Relaxed structures from a DFT study of the Mo adatom on Si-terminated C11b MoSi2(112)

They can include metastable forms and reference structures, such as a clean host or a free molecule. Learned potentials proposed many of the starting structures, and made any amorphous part.

A slab (Mo32Si80), relaxed in r2SCAN with the first 48 atoms held:
112
Lattice="9.0347 -9.056 0 9.0347 9.056 0 0 0 24" pbc="T T F"
Si 7.899 -6.792 6.5
Si 3.382 -2.264 6.5
Si 7.899 -2.264 6.5
Si 12.416 -2.264 6.5
Si 3.382 2.264 6.5
Si 7.899 2.264 6.5
Si 12.416 2.264 6.5
Si 7.899 6.792 6.5
Si 6.745 -4.528 7.168
Si 11.262 -4.528 7.168
Si 2.228 0 7.168
Si 6.745 0 7.168
Si 11.262 0 7.168
Si 15.78 0 7.168
Si 6.745 4.528 7.168
Si 11.262 4.528 7.168
Mo 10.148 -6.792 7.814
Mo 5.631 -2.264 7.814
Mo 10.148 -2.264 7.814
Mo 14.665 -2.264 7.814
Mo 5.631 2.264 7.814
Mo 10.148 2.264 7.814
Mo 14.665 2.264 7.814
Mo 10.148 6.792 7.814
Si 4.516 -4.528 8.459
Si 9.034 -4.528 8.459
Si -0.001 0 8.459
Si 4.516 0 8.459
Si 9.034 0 8.459
Si 13.551 0 8.459
Si 4.516 4.528 8.459
Si 9.034 4.528 8.459
Si 7.88 -6.792 9.128
Si 3.362 -2.264 9.128
Si 7.88 -2.264 9.128
Si 12.397 -2.264 9.128
Si 3.362 2.264 9.128
Si 7.88 2.264 9.128
Si 12.397 2.264 9.128
Si 7.88 6.792 9.128
Mo 6.765 -4.528 9.773
Mo 11.283 -4.528 9.773
Mo 2.248 0 9.773
Mo 6.765 0 9.773
Mo 11.283 0 9.773
Mo 15.8 0 9.773
Mo 6.765 4.528 9.773
Mo 11.283 4.528 9.773
Si 10.152 -6.797 10.414
Si 5.635 -2.269 10.414
Si 10.152 -2.269 10.414
Si 14.67 -2.269 10.414
Si 5.635 2.259 10.414
Si 10.152 2.259 10.414
Si 14.67 2.259 10.414
Si 10.152 6.787 10.414
Si 9.01 -4.529 11.091
Si 13.528 -4.529 11.091
Si 4.493 -0.001 11.091
Si 9.01 -0.001 11.091
Si 13.528 -0.001 11.091
Si 18.045 -0.001 11.091
Si 9.01 4.527 11.091
Si 13.528 4.527 11.091
Mo 7.892 -6.792 11.736
Mo 3.375 -2.264 11.736
Mo 7.892 -2.264 11.736
Mo 12.41 -2.264 11.736
Mo 3.375 2.264 11.736
Mo 7.892 2.264 11.736
Mo 12.41 2.264 11.736
Mo 7.892 6.792 11.736
Si 6.741 -4.542 12.314
Si 11.259 -4.542 12.314
Si 2.224 -0.014 12.314
Si 6.741 -0.014 12.314
Si 11.259 -0.014 12.314
Si 15.776 -0.014 12.314
Si 6.741 4.514 12.314
Si 11.259 4.514 12.314
Si 10.161 -6.769 13.191
Si 5.644 -2.241 13.191
Si 10.161 -2.242 13.191
Si 14.679 -2.242 13.191
Si 5.644 2.287 13.191
Si 10.161 2.287 13.191
Si 14.679 2.287 13.191
Si 10.161 6.814 13.191
Mo 8.98 -4.526 13.643
Mo 13.497 -4.526 13.643
Mo 4.462 0.002 13.643
Mo 8.98 0.002 13.643
Mo 13.497 0.002 13.643
Mo 18.015 0.002 13.643
Mo 8.98 4.53 13.643
Mo 13.497 4.53 13.643
Si 7.918 -6.721 14.317
Si 3.4 -2.193 14.317
Si 7.918 -2.193 14.317
Si 12.435 -2.193 14.317
Si 3.4 2.335 14.317
Si 7.918 2.335 14.317
Si 12.435 2.335 14.317
Si 7.918 6.863 14.317
Si 6.656 -4.203 14.747
Si 11.173 -4.203 14.747
Si 2.138 0.325 14.747
Si 6.656 0.325 14.747
Si 11.173 0.325 14.747
Si 15.691 0.325 14.747
Si 6.656 4.853 14.747
Si 11.173 4.853 14.747

A slab (Mo33Si80), relaxed in r2SCAN with the first 48 atoms held:
113
Lattice="9.0347 -9.056 0 9.0347 9.056 0 0 0 24" pbc="T T F"
Si 7.899 -6.792 6.5
Si 3.382 -2.264 6.5
Si 7.899 -2.264 6.5
Si 12.416 -2.264 6.5
Si 3.382 2.264 6.5
Si 7.899 2.264 6.5
Si 12.416 2.264 6.5
Si 7.899 6.792 6.5
Si 6.745 -4.528 7.168
Si 11.262 -4.528 7.168
Si 2.228 0 7.168
Si 6.745 0 7.168
Si 11.262 0 7.168
Si 15.78 0 7.168
Si 6.745 4.528 7.168
Si 11.262 4.528 7.168
Mo 10.148 -6.792 7.814
Mo 5.631 -2.264 7.814
Mo 10.148 -2.264 7.814
Mo 14.665 -2.264 7.814
Mo 5.631 2.264 7.814
Mo 10.148 2.264 7.814
Mo 14.665 2.264 7.814
Mo 10.148 6.792 7.814
Si 4.516 -4.528 8.459
Si 9.034 -4.528 8.459
Si -0.001 0 8.459
Si 4.516 0 8.459
Si 9.034 0 8.459
Si 13.551 0 8.459
Si 4.516 4.528 8.459
Si 9.034 4.528 8.459
Si 7.88 -6.792 9.128
Si 3.362 -2.264 9.128
Si 7.88 -2.264 9.128
Si 12.397 -2.264 9.128
Si 3.362 2.264 9.128
Si 7.88 2.264 9.128
Si 12.397 2.264 9.128
Si 7.88 6.792 9.128
Mo 6.765 -4.528 9.773
Mo 11.283 -4.528 9.773
Mo 2.248 0 9.773
Mo 6.765 0 9.773
Mo 11.283 0 9.773
Mo 15.8 0 9.773
Mo 6.765 4.528 9.773
Mo 11.283 4.528 9.773
Si 10.154 -6.794 10.421
Si 5.639 -2.267 10.415
Si 10.15 -2.269 10.415
Si 14.663 -2.268 10.405
Si 5.634 2.255 10.419
Si 10.153 2.261 10.418
Si 14.672 2.265 10.422
Si 10.149 6.792 10.388
Si 9.009 -4.527 11.091
Si 13.531 -4.531 11.092
Si 4.491 -0.005 11.091
Si 9.011 -0.003 11.089
Si 13.532 0.003 11.094
Si 18.047 0.005 11.095
Si 9.014 4.522 11.097
Si 13.523 4.533 11.094
Mo 7.886 -6.777 11.726
Mo 3.372 -2.262 11.712
Mo 7.892 -2.264 11.734
Mo 12.412 -2.265 11.732
Mo 3.37 2.263 11.74
Mo 7.886 2.251 11.729
Mo 12.406 2.266 11.748
Mo 7.894 6.794 11.77
Si 6.742 -4.538 12.316
Si 11.254 -4.546 12.312
Si 6.743 -0.01 12.317
Si 11.26 -0.017 12.312
Si 15.796 -0.005 12.319
Si 6.756 4.497 12.308
Si 2.228 0.017 12.354
Si 11.264 4.529 12.351
Si 10.164 6.795 13.033
Si 14.655 -2.243 13.149
Si 10.169 -6.791 13.234
Si 10.166 -2.252 13.201
Si 5.648 -2.245 13.197
Si 5.642 2.282 13.234
Si 10.158 2.284 13.183
Si 14.684 2.28 13.21
Mo 8.978 -4.521 13.641
Mo 13.504 -4.521 13.638
Mo 4.48 0 13.636
Mo 8.988 0.001 13.639
Mo 13.505 -0.006 13.645
Mo 18.023 0.023 13.642
Mo 8.996 4.514 13.637
Mo 13.505 4.529 13.648
Si 7.915 -6.74 14.306
Si 3.377 -2.237 14.281
Si 7.915 -2.2 14.314
Si 12.422 -2.214 14.309
Si 3.36 2.277 14.317
Si 7.917 2.326 14.319
Si 12.425 2.314 14.32
Si 8.015 6.853 14.46
Si 11.187 -4.301 14.746
Si 15.708 0.248 14.746
Si 11.179 0.268 14.748
Si 6.67 4.826 14.712
Si 6.662 -4.241 14.758
Si 6.67 0.241 14.76
Si 2.194 -0.053 14.879
Si 11.213 4.677 14.87
Mo 10.258 6.842 15.511

A slab (Mo33Si80), relaxed in r2SCAN with the first 48 atoms held:
113
Lattice="9.0347 -9.056 0 9.0347 9.056 0 0 0 24" pbc="T T F"
Si 7.899 -6.792 6.5
Si 3.382 -2.264 6.5
Si 7.899 -2.264 6.5
Si 12.416 -2.264 6.5
Si 3.382 2.264 6.5
Si 7.899 2.264 6.5
Si 12.416 2.264 6.5
Si 7.899 6.792 6.5
Si 6.745 -4.528 7.168
Si 11.262 -4.528 7.168
Si 2.228 0 7.168
Si 6.745 0 7.168
Si 11.262 0 7.168
Si 15.78 0 7.168
Si 6.745 4.528 7.168
Si 11.262 4.528 7.168
Mo 10.148 -6.792 7.814
Mo 5.631 -2.264 7.814
Mo 10.148 -2.264 7.814
Mo 14.665 -2.264 7.814
Mo 5.631 2.264 7.814
Mo 10.148 2.264 7.814
Mo 14.665 2.264 7.814
Mo 10.148 6.792 7.814
Si 4.516 -4.528 8.459
Si 9.034 -4.528 8.459
Si -0.001 0 8.459
Si 4.516 0 8.459
Si 9.034 0 8.459
Si 13.551 0 8.459
Si 4.516 4.528 8.459
Si 9.034 4.528 8.459
Si 7.88 -6.792 9.128
Si 3.362 -2.264 9.128
Si 7.88 -2.264 9.128
Si 12.397 -2.264 9.128
Si 3.362 2.264 9.128
Si 7.88 2.264 9.128
Si 12.397 2.264 9.128
Si 7.88 6.792 9.128
Mo 6.765 -4.528 9.773
Mo 11.283 -4.528 9.773
Mo 2.248 0 9.773
Mo 6.765 0 9.773
Mo 11.283 0 9.773
Mo 15.8 0 9.773
Mo 6.765 4.528 9.773
Mo 11.283 4.528 9.773
Si 10.144 -6.798 10.399
Si 5.634 -2.264 10.417
Si 10.152 -2.265 10.418
Si 14.668 -2.268 10.419
Si 5.633 2.261 10.427
Si 10.155 2.264 10.421
Si 14.681 2.265 10.438
Si 10.153 6.793 10.416
Si 9.001 -4.522 11.068
Si 13.524 -4.533 11.104
Si 4.491 -0.001 11.084
Si 9.012 0.003 11.088
Si 13.537 0.013 11.102
Si 18.041 -0.009 11.085
Si 9.009 4.528 11.093
Si 13.534 4.517 11.096
Mo 3.365 -2.271 11.738
Mo 7.894 -2.256 11.718
Mo 12.406 -2.266 11.739
Mo 7.889 2.267 11.727
Mo 12.389 2.264 11.721
Mo 7.886 6.778 11.732
Mo 7.898 -6.781 11.761
Mo 3.348 2.265 11.752
Si 11.253 -4.556 12.321
Si 2.229 0.009 12.338
Si 6.743 0 12.313
Si 11.268 -0.005 12.309
Si 6.732 4.503 12.318
Si 11.257 4.534 12.303
Si 6.743 -4.52 12.355
Si 15.792 -0.005 12.355
Si 10.117 -6.815 13.08
Si 5.674 -2.258 13.198
Si 14.683 -2.262 13.181
Si 10.136 -2.218 13.182
Si 5.647 2.261 13.242
Si 10.154 2.262 13.169
Si 10.15 6.772 13.177
Si 14.871 2.283 13.375
Mo 8.971 -4.512 13.63
Mo 4.485 -0.017 13.606
Mo 8.99 0.01 13.64
Mo 13.51 0.002 13.636
Mo 18.038 -0.008 13.62
Mo 8.982 4.527 13.648
Mo 13.493 4.529 13.626
Mo 13.479 -4.542 13.66
Si 3.453 -2.349 14.302
Si 7.859 -2.268 14.309
Si 12.459 -2.171 14.314
Si 3.387 2.201 14.341
Si 7.88 2.291 14.31
Si 12.473 2.265 14.284
Si 7.898 6.864 14.314
Si 11.162 -4.11 14.735
Si 11.204 0.169 14.748
Si 11.198 4.348 14.732
Mo 8.133 -6.658 14.791
Si 2.232 -0.419 14.796
Si 6.678 0.071 14.763
Si 15.73 0.383 14.815
Si 6.656 4.783 14.751
Si 6.604 -4.757 14.88
Si 10.321 -7.484 15.594

A slab (Mo33Si80), relaxed in r2SCAN with the first 48 atoms held:
113
Lattice="9.0347 -9.056 0 9.0347 9.056 0 0 0 24" pbc="T T F"
Si 7.899 -6.792 6.5
Si 3.382 -2.264 6.5
Si 7.899 -2.264 6.5
Si 12.416 -2.264 6.5
Si 3.382 2.264 6.5
Si 7.899 2.264 6.5
Si 12.416 2.264 6.5
Si 7.899 6.792 6.5
Si 6.745 -4.528 7.168
Si 11.262 -4.528 7.168
Si 2.228 0 7.168
Si 6.745 0 7.168
Si 11.262 0 7.168
Si 15.78 0 7.168
Si 6.745 4.528 7.168
Si 11.262 4.528 7.168
Mo 10.148 -6.792 7.814
Mo 5.631 -2.264 7.814
Mo 10.148 -2.264 7.814
Mo 14.665 -2.264 7.814
Mo 5.631 2.264 7.814
Mo 10.148 2.264 7.814
Mo 14.665 2.264 7.814
Mo 10.148 6.792 7.814
Si 4.516 -4.528 8.459
Si 9.034 -4.528 8.459
Si -0.001 0 8.459
Si 4.516 0 8.459
Si 9.034 0 8.459
Si 13.551 0 8.459
Si 4.516 4.528 8.459
Si 9.034 4.528 8.459
Si 7.88 -6.792 9.128
Si 3.362 -2.264 9.128
Si 7.88 -2.264 9.128
Si 12.397 -2.264 9.128
Si 3.362 2.264 9.128
Si 7.88 2.264 9.128
Si 12.397 2.264 9.128
Si 7.88 6.792 9.128
Mo 6.765 -4.528 9.773
Mo 11.283 -4.528 9.773
Mo 2.248 0 9.773
Mo 6.765 0 9.773
Mo 11.283 0 9.773
Mo 15.8 0 9.773
Mo 6.765 4.528 9.773
Mo 11.283 4.528 9.773
Si 10.147 -6.785 10.384
Si 5.643 -2.269 10.431
Si 10.147 -2.271 10.417
Si 14.67 -2.259 10.413
Si 5.641 2.268 10.412
Si 10.148 2.267 10.414
Si 14.671 2.269 10.42
Si 10.15 6.797 10.42
Si 8.999 -4.527 11.095
Si 13.523 -4.532 11.085
Si 4.494 0.004 11.086
Si 9.015 -0.006 11.09
Si 13.54 -0.001 11.1
Si 18.031 -0.003 11.074
Si 9.016 4.532 11.092
Si 13.544 4.529 11.098
Mo 7.892 -6.811 11.744
Mo 3.367 -2.254 11.739
Mo 12.403 -2.269 11.738
Mo 7.89 -2.248 11.736
Mo 3.376 2.266 11.709
Mo 7.894 2.267 11.729
Mo 12.401 2.257 11.732
Mo 7.878 6.783 11.73
Si 11.26 -4.529 12.337
Si 2.227 -0.008 12.33
Si 6.746 0.026 12.301
Si 11.259 0.007 12.311
Si 6.744 4.536 12.31
Si 11.273 4.549 12.324
Si 15.79 0.016 12.391
Si 6.769 -4.532 12.498
Si 10.162 -6.802 13.019
Si 14.654 -2.279 13.135
Si 5.644 -2.311 13.216
Si 10.158 -2.268 13.187
Si 5.65 2.246 13.189
Si 10.162 2.247 13.174
Si 14.65 2.273 13.176
Si 10.148 6.809 13.21
Mo 9.062 -4.532 13.614
Mo 13.511 -4.527 13.637
Mo 4.481 0.019 13.624
Mo 8.993 0.003 13.636
Mo 13.498 -0.024 13.632
Mo 18.036 0.009 13.637
Mo 8.981 4.527 13.635
Mo 13.457 4.524 13.604
Si 7.874 -6.601 14.346
Si 3.377 -2.273 14.298
Si 12.427 -2.306 14.307
Si 3.389 2.244 14.302
Si 7.925 2.189 14.312
Si 12.456 2.203 14.316
Si 7.915 6.752 14.287
Si 7.938 -2.411 14.36
Si 6.676 -0.369 14.696
Si 11.193 -0.201 14.742
Si 6.672 4.207 14.74
Si 11.176 4.228 14.746
Si 2.224 0.075 14.83
Si 11.233 -4.612 14.853
Si 15.677 -0.343 14.895
Mo 10.165 -6.843 15.502
Si 8.159 -8.149 16.11

A slab (Mo33Si80), relaxed in r2SCAN with the first 48 atoms held:
113
Lattice="9.0347 -9.056 0 9.0347 9.056 0 0 0 24" pbc="T T F"
Si 7.899 -6.792 6.5
Si 3.382 -2.264 6.5
Si 7.899 -2.264 6.5
Si 12.416 -2.264 6.5
Si 3.382 2.264 6.5
Si 7.899 2.264 6.5
Si 12.416 2.264 6.5
Si 7.899 6.792 6.5
Si 6.745 -4.528 7.168
Si 11.262 -4.528 7.168
Si 2.228 0 7.168
Si 6.745 0 7.168
Si 11.262 0 7.168
Si 15.78 0 7.168
Si 6.745 4.528 7.168
Si 11.262 4.528 7.168
Mo 10.148 -6.792 7.814
Mo 5.631 -2.264 7.814
Mo 10.148 -2.264 7.814
Mo 14.665 -2.264 7.814
Mo 5.631 2.264 7.814
Mo 10.148 2.264 7.814
Mo 14.665 2.264 7.814
Mo 10.148 6.792 7.814
Si 4.516 -4.528 8.459
Si 9.034 -4.528 8.459
Si -0.001 0 8.459
Si 4.516 0 8.459
Si 9.034 0 8.459
Si 13.551 0 8.459
Si 4.516 4.528 8.459
Si 9.034 4.528 8.459
Si 7.88 -6.792 9.128
Si 3.362 -2.264 9.128
Si 7.88 -2.264 9.128
Si 12.397 -2.264 9.128
Si 3.362 2.264 9.128
Si 7.88 2.264 9.128
Si 12.397 2.264 9.128
Si 7.88 6.792 9.128
Mo 6.765 -4.528 9.773
Mo 11.283 -4.528 9.773
Mo 2.248 0 9.773
Mo 6.765 0 9.773
Mo 11.283 0 9.773
Mo 15.8 0 9.773
Mo 6.765 4.528 9.773
Mo 11.283 4.528 9.773
Si 10.145 -6.798 10.378
Si 5.64 -2.257 10.41
Si 10.153 -2.269 10.411
Si 14.669 -2.259 10.411
Si 5.633 2.267 10.417
Si 10.146 2.262 10.406
Si 14.672 2.269 10.395
Si 10.155 6.79 10.406
Si 18.048 -0.018 11.045
Si 9.009 -4.534 11.099
Si 13.521 -4.531 11.101
Si 4.489 0.002 11.089
Si 9.017 -0.001 11.097
Si 13.538 0.003 11.109
Si 9.007 4.523 11.093
Si 13.527 4.542 11.077
Mo 7.887 -6.791 11.717
Mo 3.367 -2.263 11.733
Mo 7.901 -2.27 11.744
Mo 12.414 -2.258 11.748
Mo 3.355 2.265 11.745
Mo 7.888 2.259 11.738
Mo 12.415 2.267 11.74
Mo 7.875 6.784 11.756
Si 11.253 -4.555 12.348
Si 6.748 -4.501 12.331
Si 2.241 0.003 12.333
Si 6.745 0.012 12.32
Si 11.28 -0.01 12.33
Si 6.735 4.538 12.327
Si 11.254 4.521 12.309
Si 15.795 0.032 12.38
Si 10.072 -6.792 13.013
Si 14.657 2.343 13.076
Si 5.652 -2.273 13.185
Si 10.149 -2.273 13.186
Si 14.668 -2.279 13.151
Si 5.634 2.239 13.194
Si 10.16 2.253 13.176
Si 10.198 6.753 13.168
Mo 4.463 0.006 13.642
Mo 8.979 4.512 13.647
Mo 13.475 4.564 13.61
Mo 9.04 8.995 13.561
Mo 8.948 -4.575 13.665
Mo 13.477 -4.525 13.659
Mo 8.994 -0.016 13.65
Mo 13.557 0.038 13.68
Si 7.908 -2.358 14.334
Si 3.409 -2.306 14.32
Si 12.442 -2.183 14.318
Si 3.317 2.227 14.336
Si 7.92 2.175 14.323
Si 12.407 2.298 14.316
Si 8.002 6.713 14.326
Mo 7.553 -7.332 14.594
Si 6.617 -4.999 14.737
Si 11.163 -4.17 14.796
Si 2.187 -0.295 14.833
Si 6.651 -0.329 14.757
Si 11.214 0.167 14.786
Si 6.641 4.155 14.76
Si 11.193 4.508 14.761
Si 15.691 -0.527 15.034
Si 9.975 -7.299 15.407

A slab (Mo33Si80), relaxed in r2SCAN with the first 48 atoms held:
113
Lattice="9.0347 -9.056 0 9.0347 9.056 0 0 0 24" pbc="T T F"
Si 7.899 -6.792 6.5
Si 3.382 -2.264 6.5
Si 7.899 -2.264 6.5
Si 12.416 -2.264 6.5
Si 3.382 2.264 6.5
Si 7.899 2.264 6.5
Si 12.416 2.264 6.5
Si 7.899 6.792 6.5
Si 6.745 -4.528 7.168
Si 11.262 -4.528 7.168
Si 2.228 0 7.168
Si 6.745 0 7.168
Si 11.262 0 7.168
Si 15.78 0 7.168
Si 6.745 4.528 7.168
Si 11.262 4.528 7.168
Mo 10.148 -6.792 7.814
Mo 5.631 -2.264 7.814
Mo 10.148 -2.264 7.814
Mo 14.665 -2.264 7.814
Mo 5.631 2.264 7.814
Mo 10.148 2.264 7.814
Mo 14.665 2.264 7.814
Mo 10.148 6.792 7.814
Si 4.516 -4.528 8.459
Si 9.034 -4.528 8.459
Si -0.001 0 8.459
Si 4.516 0 8.459
Si 9.034 0 8.459
Si 13.551 0 8.459
Si 4.516 4.528 8.459
Si 9.034 4.528 8.459
Si 7.88 -6.792 9.128
Si 3.362 -2.264 9.128
Si 7.88 -2.264 9.128
Si 12.397 -2.264 9.128
Si 3.362 2.264 9.128
Si 7.88 2.264 9.128
Si 12.397 2.264 9.128
Si 7.88 6.792 9.128
Mo 6.765 -4.528 9.773
Mo 11.283 -4.528 9.773
Mo 2.248 0 9.773
Mo 6.765 0 9.773
Mo 11.283 0 9.773
Mo 15.8 0 9.773
Mo 6.765 4.528 9.773
Mo 11.283 4.528 9.773
Si 10.157 -6.791 10.421
Si 5.637 -2.267 10.422
Si 10.158 -2.27 10.428
Si 14.675 -2.267 10.414
Si 5.646 2.26 10.414
Si 10.154 2.257 10.418
Si 14.669 2.256 10.418
Si 10.153 6.787 10.416
Si 13.524 -4.529 10.978
Si 9.011 -4.527 11.094
Si 4.49 0.005 11.099
Si 9.012 -0.006 11.102
Si 13.524 -0.004 11.096
Si 18.044 0.002 11.101
Si 9.003 4.524 11.093
Si 13.519 4.527 11.09
Mo 7.889 -6.796 11.737
Mo 3.368 -2.259 11.745
Mo 7.885 -2.26 11.739
Mo 12.408 -2.268 11.749
Mo 7.903 2.259 11.73
Mo 12.406 2.261 11.741
Mo 7.896 6.794 11.727
Mo 3.38 2.271 11.766
Si 6.725 -4.546 12.305
Si 2.218 -0.006 12.319
Si 6.746 -0.016 12.32
Si 11.254 -0.032 12.323
Si 15.771 -0.017 12.32
Si 11.247 4.511 12.318
Si 11.246 -4.51 12.351
Si 6.771 4.533 12.376
Si 14.68 -2.255 13.134
Si 5.651 2.276 13.103
Si 10.189 -6.758 13.233
Si 5.631 -2.233 13.186
Si 10.154 2.281 13.208
Si 14.667 2.276 13.189
Si 10.149 6.815 13.204
Si 10.214 -2.263 13.301
Mo 13.531 -4.525 13.52
Mo 8.959 -4.524 13.63
Mo 13.485 4.53 13.643
Mo 4.461 0.018 13.661
Mo 8.978 0.001 13.654
Mo 13.495 -0.014 13.652
Mo 18.002 0.002 13.657
Mo 8.976 4.529 13.658
Si 7.909 -6.712 14.312
Si 3.4 -2.191 14.324
Si 7.915 -2.194 14.311
Si 12.436 2.326 14.32
Si 7.883 2.364 14.307
Si 7.873 6.828 14.292
Si 12.441 -2.282 14.46
Si 3.423 2.368 14.472
Si 6.642 -4.195 14.722
Si 2.127 0.306 14.739
Si 11.165 4.847 14.748
Si 6.658 0.343 14.756
Si 11.18 0.302 14.751
Si 15.682 0.352 14.755
Si 6.621 4.872 15.026
Si 10.876 -4.421 15.101
Mo 13.138 -4.453 15.806

A slab (Mo33Si80), relaxed in r2SCAN with the first 48 atoms held:
113
Lattice="9.0347 -9.056 0 9.0347 9.056 0 0 0 24" pbc="T T F"
Si 7.899 -6.792 6.5
Si 3.382 -2.264 6.5
Si 7.899 -2.264 6.5
Si 12.416 -2.264 6.5
Si 3.382 2.264 6.5
Si 7.899 2.264 6.5
Si 12.416 2.264 6.5
Si 7.899 6.792 6.5
Si 6.745 -4.528 7.168
Si 11.262 -4.528 7.168
Si 2.228 0 7.168
Si 6.745 0 7.168
Si 11.262 0 7.168
Si 15.78 0 7.168
Si 6.745 4.528 7.168
Si 11.262 4.528 7.168
Mo 10.148 -6.792 7.814
Mo 5.631 -2.264 7.814
Mo 10.148 -2.264 7.814
Mo 14.665 -2.264 7.814
Mo 5.631 2.264 7.814
Mo 10.148 2.264 7.814
Mo 14.665 2.264 7.814
Mo 10.148 6.792 7.814
Si 4.516 -4.528 8.459
Si 9.034 -4.528 8.459
Si -0.001 0 8.459
Si 4.516 0 8.459
Si 9.034 0 8.459
Si 13.551 0 8.459
Si 4.516 4.528 8.459
Si 9.034 4.528 8.459
Si 7.88 -6.792 9.128
Si 3.362 -2.264 9.128
Si 7.88 -2.264 9.128
Si 12.397 -2.264 9.128
Si 3.362 2.264 9.128
Si 7.88 2.264 9.128
Si 12.397 2.264 9.128
Si 7.88 6.792 9.128
Mo 6.765 -4.528 9.773
Mo 11.283 -4.528 9.773
Mo 2.248 0 9.773
Mo 6.765 0 9.773
Mo 11.283 0 9.773
Mo 15.8 0 9.773
Mo 6.765 4.528 9.773
Mo 11.283 4.528 9.773
Si 10.146 -6.787 10.398
Si 5.637 -2.253 10.419
Si 10.155 -2.255 10.422
Si 14.67 -2.274 10.422
Si 5.631 2.266 10.423
Si 10.141 2.266 10.401
Si 14.672 2.263 10.385
Si 10.155 6.793 10.415
Si 9.006 -4.52 11.064
Si 13.518 -4.536 11.111
Si 4.481 0.006 11.098
Si 9.014 0.006 11.087
Si 13.542 -0.006 11.096
Si 18.044 -0.004 11.071
Si 9.013 4.52 11.088
Si 13.535 4.535 11.093
Mo 3.371 -2.27 11.741
Mo 12.413 -2.263 11.736
Mo 7.886 -2.243 11.713
Mo 7.887 2.265 11.727
Mo 12.411 2.261 11.717
Mo 7.891 6.771 11.724
Mo 7.892 -6.788 11.765
Mo 3.351 2.257 11.759
Si 6.758 -4.468 12.348
Si 11.241 -4.461 12.34
Si 6.735 0.012 12.311
Si 11.263 0.016 12.309
Si 6.726 4.514 12.315
Si 11.258 4.534 12.314
Si 15.804 -0.087 12.351
Si 2.218 -0.019 12.358
Si 10.107 -6.839 12.999
Si 14.615 2.278 12.981
Si 5.666 -2.277 13.214
Si 10.169 -2.256 13.216
Si 14.689 -2.266 13.243
Si 10.154 2.246 13.21
Si 5.685 2.26 13.224
Si 10.158 6.751 13.167
Mo 8.969 -4.452 13.6
Mo 4.465 -0.016 13.649
Mo 8.988 0.016 13.628
Mo 13.527 0.02 13.635
Mo 8.991 4.522 13.632
Mo 13.515 4.493 13.636
Mo 9.006 9.01 13.637
Mo 13.483 -4.548 13.668
Si 3.462 -2.4 14.316
Si 7.904 -2.296 14.302
Si 12.466 -2.316 14.335
Si 3.528 2.168 14.336
Si 12.436 2.19 14.302
Si 7.885 2.261 14.322
Si 7.911 6.818 14.319
Si 11.039 -5.155 14.721
Si 6.72 -5.138 14.71
Si 11.212 -0.272 14.731
Si 6.684 -0.186 14.748
Si 15.748 0.722 14.677
Si 11.201 4.221 14.738
Si 6.682 4.677 14.749
Si 2.201 -0.542 14.865
Mo 8.572 -6.779 15.007
Si 0.598 0.443 16.167

A slab (Mo33Si80), relaxed in r2SCAN with the first 48 atoms held:
113
Lattice="9.0347 -9.056 0 9.0347 9.056 0 0 0 24" pbc="T T F"
Si 7.899 -6.792 6.5
Si 3.382 -2.264 6.5
Si 7.899 -2.264 6.5
Si 12.416 -2.264 6.5
Si 3.382 2.264 6.5
Si 7.899 2.264 6.5
Si 12.416 2.264 6.5
Si 7.899 6.792 6.5
Si 6.745 -4.528 7.168
Si 11.262 -4.528 7.168
Si 2.228 0 7.168
Si 6.745 0 7.168
Si 11.262 0 7.168
Si 15.78 0 7.168
Si 6.745 4.528 7.168
Si 11.262 4.528 7.168
Mo 10.148 -6.792 7.814
Mo 5.631 -2.264 7.814
Mo 10.148 -2.264 7.814
Mo 14.665 -2.264 7.814
Mo 5.631 2.264 7.814
Mo 10.148 2.264 7.814
Mo 14.665 2.264 7.814
Mo 10.148 6.792 7.814
Si 4.516 -4.528 8.459
Si 9.034 -4.528 8.459
Si -0.001 0 8.459
Si 4.516 0 8.459
Si 9.034 0 8.459
Si 13.551 0 8.459
Si 4.516 4.528 8.459
Si 9.034 4.528 8.459
Si 7.88 -6.792 9.128
Si 3.362 -2.264 9.128
Si 7.88 -2.264 9.128
Si 12.397 -2.264 9.128
Si 3.362 2.264 9.128
Si 7.88 2.264 9.128
Si 12.397 2.264 9.128
Si 7.88 6.792 9.128
Mo 6.765 -4.528 9.773
Mo 11.283 -4.528 9.773
Mo 2.248 0 9.773
Mo 6.765 0 9.773
Mo 11.283 0 9.773
Mo 15.8 0 9.773
Mo 6.765 4.528 9.773
Mo 11.283 4.528 9.773
Si 10.149 -6.793 10.388
Si 5.633 -2.255 10.419
Si 10.153 -2.262 10.418
Si 14.672 -2.266 10.422
Si 5.639 2.266 10.414
Si 10.15 2.269 10.415
Si 14.663 2.267 10.405
Si 10.154 6.794 10.421
Si 9.014 -4.522 11.097
Si 13.523 -4.533 11.094
Si 4.491 0.005 11.092
Si 9.011 0.003 11.089
Si 13.532 -0.003 11.094
Si 18.048 -0.006 11.095
Si 9.009 4.527 11.091
Si 13.531 4.531 11.092
Mo 3.37 -2.264 11.74
Mo 7.886 -2.252 11.73
Mo 12.406 -2.267 11.747
Mo 3.373 2.261 11.713
Mo 7.892 2.263 11.734
Mo 12.412 2.264 11.732
Mo 7.886 6.776 11.726
Mo 7.894 -6.796 11.771
Si 6.756 -4.497 12.307
Si 6.744 0.009 12.316
Si 11.261 0.016 12.312
Si 15.797 0.005 12.32
Si 6.742 4.537 12.316
Si 11.254 4.546 12.31
Si 11.265 -4.53 12.352
Si 2.228 -0.017 12.353
Si 10.164 -6.796 13.034
Si 14.655 2.242 13.148
Si 5.641 -2.283 13.23
Si 10.157 -2.285 13.182
Si 14.685 -2.281 13.211
Si 5.649 2.244 13.196
Si 10.164 2.25 13.198
Si 10.171 6.79 13.237
Mo 8.995 -4.515 13.636
Mo 13.506 -4.53 13.649
Mo 4.481 -0.001 13.636
Mo 8.988 -0.002 13.638
Mo 13.505 0.005 13.645
Mo 18.024 -0.024 13.642
Mo 8.978 4.52 13.643
Mo 13.504 4.521 13.638
Si 3.36 -2.277 14.319
Si 7.918 -2.33 14.322
Si 12.426 -2.314 14.319
Si 3.378 2.236 14.282
Si 7.915 2.196 14.314
Si 12.423 2.212 14.31
Si 7.915 6.739 14.305
Si 8.015 -6.855 14.461
Si 6.67 -4.826 14.71
Si 11.18 -0.27 14.747
Si 15.71 -0.247 14.748
Si 11.188 4.295 14.742
Si 6.67 -0.253 14.758
Si 6.663 4.234 14.757
Si 11.211 -4.679 14.872
Si 2.196 0.051 14.878
Mo 10.259 -6.844 15.512
